Calculations on a native W interstitial in WYN₃ [C2/c, #15] with r2SCAN with HSE06 band edges (remark: further charges may be stable) yield a classical barrier for nonradiative hole capture in charge state +2 of 0.27 eV.
With r2SCAN with HSE06 band edges, we obtain for a Mn-on-Zn substitution in GaInZnO₄ [R3m, #160] a classical barrier for nonradiative electron capture in the +2 charge state of 0.10 eV.
Calculations on Nb on Ti's site in Ti(SeO3)2 [P21/c] with r2SCAN with HSE06 band edges (remark: further charges may be stable) yield a classical barrier for nonradiative hole capture in charge state 0 of 2.43 eV.
Calculations on a native O interstitial in NbCuO₃ [C2/m, #12] with r2SCAN with HSE06 band edges yield a classical barrier for nonradiative electron capture in the -1 charge state of 0.22 eV.
Calculations on a Nb-on-Sn substitution in SnAlSbO₆ [P3̄1c, #163] with r2SCAN with HSE06 band edges (remark: further charges may be stable) yield a classical barrier for nonradiative hole capture in charge state 0 of 1.80 eV.
Calculations on a Ni-on-Sb substitution in AgSbF₆ [Ia3̄, #206] with r2SCAN with HSE06 band edges (remark: further charges may be stable) yield a classical barrier for nonradiative hole capture in charge state -2 of 0.47 eV.
With r2SCAN with HSE06 band edges, we obtain for a native Ge interstitial in SrGeO₃ [P1̄, #2] (remark: further charges may be stable) a classical barrier for nonradiative electron capture in the +4 charge state of 0.39 eV.
With r2SCAN with HSE06 band edges, we obtain for F on O's site in Ca2VO4Cl [Pbcm] (site 8e at 0.21 0.57 0.03) (remark: further charges may be stable) a classical barrier for nonradiative hole capture in charge state 0 of 0.78 eV.
Calculations on a native Ba interstitial in Ba₃Nb₂O₁₈P₄ [P1̄, #2] with r2SCAN with HSE06 band edges (remark: further charges may be stable) yield a classical barrier for nonradiative hole capture in charge state +1 of 3.52 eV.
With r2SCAN with HSE06 band edges, we obtain for a Nb-on-Zr substitution in ZrCa₂O₄ [Pbam, #55] a classical barrier for nonradiative hole capture in charge state 0 of 1.73 eV.
With r2SCAN with HSE06 band edges, we obtain for a Fe-on-Mo substitution in triclinic Mo₂Ag₂O₇ (site 2i at 0.33 0.32 0.75) a classical barrier for nonradiative hole capture in charge state -2 of 0.73 eV.
With r2SCAN with HSE06 band edges, we obtain for a Ni-on-Ti substitution in TiPbO₃ [C2/c, #15] (site 4e at 0 0.7 0.25) (remark: further charges may be stable) a classical barrier for nonradiative electron capture in the -1 charge state of 0.22 eV.
With r2SCAN with HSE06 band edges, we obtain for a S-on-N substitution in BaN₆ [P2₁/m, #11] (site 2e at 0.78 0.25 0.58) (remark: further charges may be stable) a classical barrier for nonradiative hole capture in charge state -1 of 0.69 eV.
Calculations on a native Bi interstitial in orthorhombic WBi₂O₆ [Pca2₁, #29] with r2SCAN with HSE06 band edges yield a classical barrier for nonradiative electron capture in the +5 charge state of 0.30 eV and a peak photon energy emitted if electron capture by the +5 charge state is radiative of 1.00 eV.